sodium mercury antimonide (Na₄HgSb₂) (R3̄m) by GGA-PBEsol -> formation energy -0.34 eV per atom
magnesium vanadium oxide (MgVO₃) (Cmcm) by r2SCAN+rVV10 (remark: doubtful: it includes the strain energy of another functional's geometry) -> formation energy -2.85 eV per atom